Compound & Space group & System & Method & Remark & Result \\
\hline
trigonal Li$_{2}$Nb$_{2}$SSe$_{3}$ & P3m1 & under uniaxial strain of +3% in the [11$\bar{2}$0] direction & HSE06 hybrid DFT & - & lattice parameter along the a axis 3.461 Å; length of lattice vector c 13.31 Å; D$_{calc}$ 5.539 g/cc; mean NN distance 2.567 Å; minimum first-shell coordination distance d$_{min}$ of Nb 2.503 Å; largest Nb–ligand distance in the first coordination shell 2.619 Å \\
rhombohedral vanadium diboride & R$\bar{3}$m & - & HSE12s+SOC & - & N(E) within ~0.2 eV of E$_{F}$ 0.123 states/eV per atom \\
hexagonal BrF$_{2}$Na & P6$_{3}$/mmc & - & BEEF-vdW & - & lowest ω$_{opt}$(Γ) (< 0 if imaginary) -54.09 1/cm \\
zinc-blende CdSe & F-43m & -1.5% biaxial strain in the (111) plane & SevenNet-0 (machine-learned potential) & - & strain-induced change in total energy 3.007 meV/atom; mean biaxial stress (tension positive) -1.086 GPa \\
monoclinic AgIn$_{3}$La$_{2}$ & Cm & - & DFT (PBEsol) & - & bulk modulus 63 GPa \\
monoclinic Rh$_{10}$ScZr & C2/m & under uniaxial strain of -1.5% in the [100] direction & HISS & - & V/N 14 Å3/atom \\
cubic SnTaTi$_{2}$ & Fm$\bar{3}$m & - & PBEsol+DMFT & - & calculated electronic band gap 0.0 eV \\
tetragonal copper indium ditelluride & I$\bar{4}$2d & under uniaxial strain of -2% in the [100] direction & PET-OMAD-S (machine-learned potential) & without LO-TO splitting & highest optical phonon frequency at Γ 184 1/cm \\
triclinic Al$_{2}$Bi$_{4}$Ga$_{3}$Sb & P1 & - & PET-OMat-S (machine-learned potential) & - & bulk modulus 36 GPa \\
rhombohedral Hg$_{4}$PbSe$_{2}$Te$_{3}$ & R3m & - & r2SCAN meta-GGA & - & D$_{calc}$ 7.338 g/cc; mean NN distance 2.793 Å; lattice parameter along the a axis 4.533 Å; length of lattice vector c 59.14 Å; mean distance between the lead site and the 4 closest atoms 3.151 Å \\
orthorhombic dipotassium diselenide & Immm & - & mBEEF & doubtful: it includes the strain energy of another functional's geometry & enthalpy of formation -1.1 eV per atom \\
Hf4CuZnN2 & P-6m2 & on the lattice of Hf4AuZnN2 & HSE06 hybrid DFT & - & calculated electronic band gap 0.0 eV \\
trigonal C$_{3}$Si$_{2}$Ti & P3m1 & -3% strain along the [0001] axis, no transverse cell relaxation & WC & - & calculated minimum direct band gap 1.306 eV \\
trigonal HgMg$_{2}$MnTe$_{4}$ & P3m1 & with the lattice vectors of Mg$_{2}$CdHgTe$_{4}$ & HSE06 hybrid DFT & - & calculated electronic band gap 1.3 eV \\
orthorhombic C$_{2}$GePb$_{3}$ & Imm2 & - & DFT (PBEsol) & - & bulk modulus 68 GPa \\
hexagonal rhodium monoarsenide & P6$_{3}$/mmc & - & HISS & - & lowest ω$_{opt}$(Γ) (< 0 if imaginary) 82.07 1/cm \\